First-principles data

* elpasolite Cs2NaScBr6 (space group Fm-3m): r2SCAN+rVV10 mean Bader basin volume V$_{Bader}$ of Cs 38.9 Å^3, mean Bader basin volume V$_{Bader}$ of Na 8.9 Å^3, mean Bader basin volume V$_{Bader}$ of Sc 10.2 Å^3, mean Bader basin volume V$_{Bader}$ of Br 39.0 Å^3